First-principles data

At the PBE+D4 level, a neutral Zn monovacancy (site 3 of 3) in trigonal MgZn3O4 in No. 156 (supercell size: 32 atoms, reference: pure elements) (remark: doubtful: it includes the strain energy of another functional's geometry) shows a defect formation enthalpy ΔHf of 5.68 eV.

According to PET-OMat-S (machine-learned potential), orthorhombic CoNiRuSi6 in No. 44 (remark: doubtful: the cell and its end members may not have kept one structure) has an energy relative to the composition-weighted average of CoNi2Si6 and CoRu2Si6 in their Immm forms of 19.03 meV per atom.

At the PBEsol level, trigonal VGaSb(0001) surface in No. 151 (11.6 Å thick) shows an E_surf of 1.21 J/m^2.

According to revPBE, the (10-10) surface of ZrN in P63/mmc (11.1 Å film) has a density of states N(E) averaged over approximately EF ± 0.2 eV of 0.402 states/eV per atom.

At the SevenNet-l3i5 (machine-learned potential) level, monoclinic Cd3HgTe2S2 in No. 8 shows a K0 of 40 GPa.

At the PBE level, the (11-20) surface of Ge5Si2C3 in R3m (5.2 Å film) shows an average distance from each atom to its closest neighbor of 1.999 Å, a slab thickness d between the centres of the outermost atoms of 4.946 Å and a shortest nearest-neighbor distance of 1.508 Å.

According to HSE03, an As atom occupying a S lattice site (site 2 of 2) in trigonal Zn3S2Se in No. 156 (site fraction 1/8) has a computed largest spacing between adjacent energy levels near the Fermi level of 2.257 eV and a computed HOMO-LUMO energy gap ΔEHL of 0.000 eV.

According to PBEsol, CaSn3Se2S2 in P4/mmm (remark: doubtful: the cell and its end members may not have kept one structure) has an energy relative to the composition-weighted average of CaSn3Se4 and CaSn3S4 in their Pm-3m forms of 18.23 meV per atom.

According to PBEsol, a Ti atom occupying a Nb lattice site in δ′-niobium mononitride (dopant: Ti, 12.5%) has a density of states N(E) averaged over approximately EF ± 0.4 eV of 0.281 states/eV per atom.

According to PBEsol, a neutral O vacancy in β-MnO2 in P42/mnm (24-atom cell) has a density of states N(E) averaged over approximately EF ± 0.4 eV of 0.317 states/eV per atom, a spin polarization near the Fermi level of -4.38 %, a total spin moment per cell of 0.166 Bohr magnetons and a maximum site-projected spin moment of 2.599 Bohr magnetons.

According to PET-OMAD-S (machine-learned potential), a N atom occupying a C lattice site (site 4 of 4) in trigonal GeSi3C4 in No. 156 (site fraction 1/16) has a ΔE_sub of -1.23 eV.

According to LDA, tetragonal Ca4OF6 in No. 137 has an E_f of -3.99 eV atom⁻¹.

According to PBEsol, a neutral La monovacancy in hexagonal LaCu2 in No. 191 (36-atom supercell) has an average outward relaxation of the first-neighbor shell around the defect of -0.029 Å and a largest displacement magnitude among host-lattice atoms of 0.061 Å.

At the HSE06 level, a (010) film of SrCl2 (about 13 Å thick, with I for the outermost Cl) shows an ionization potential of 7.35 eV.

At the PBEsol level, monoclinic Au4Pb2P3Sb in No. 8 shows an atomic volume of 22.8 Å³/atom.

At the r²SCAN+rVV10 level, rutile-type rhodium dioxide(110) surface (12.7 Å thick) shows a work function φ of 6.72 eV.

At the LAK level, a 2D slab of HfZrSn2N4Cl4 (remark: doubtful) shows an ionization potential of 7.40 eV.

At the PBEsol level, Pb2Si2Ge3C in Fmm2 shows an atomic volume of 22.4 Å³/atom.

At the PBE level, the (100) surface of Sc3GaN4 in I4/mmm (4.5 Å film) shows an average distance from each atom to its closest neighbor of 2.118 Å, a slab thickness d between the centres of the outermost atoms of 2.569 Å and a shortest nearest-neighbor distance of 2.074 Å.

According to PW91, rhombohedral MgCd2Zn3O6 in No. 146 (remark: doubtful: it includes the strain energy of another functional's geometry) has an E_f of -1.53 eV atom⁻¹.

At the PBE level, a neutral O vacancy (next to 1 Al and 1 Nb) in Ba2AlNbO6 in P4/mmm (30-atom cell) (remark: doubtful: the moment doesn't fit the electron count, so bands are partly filled on this k-mesh) shows a total spin moment per cell of 1 Bohr magnetons and a maximum site-projected spin moment of 0.070 Bohr magnetons.

According to r2SCAN, an As atom occupying a Si lattice site (next to 1 Ni, 5 Pt and 2 Si) in monoclinic NiPt3Si4 in No. 6 (dopant: As, 6.25%) has an a of 5.498 Å, a cell length b of 3.554 Å, a cell length c of 5.923 Å, an average distance from the dopant site to its 8 nearest neighbors of 2.635 Å and an atomic volume change ΔΩ/Ω0 of 1.052 %.

According to PET-OMat-S+D3(BJ) (machine-learned potential), rhombohedral Cd2Zn3S4Se in No. 160 has an atomic volume of 22.3 Å³/atom.

According to PBEsol, a 2D slab of Hf4Se3STe4 (remark: doubtful) has a work function φ of 4.84 eV.